Calculations on WZrTa2Ge2 (I4mm) (on the lattice of HfZrTa2Ge2) with r²SCAN yield a lowest zone-center optical phonon frequency (negative if imaginary) of 64.27 cm⁻¹.
Calculations on Ti6Al2O (P-3m1, No. 164) with HSE yield a lowest zone-center optical phonon frequency (negative if imaginary) of 128.4 cm⁻¹.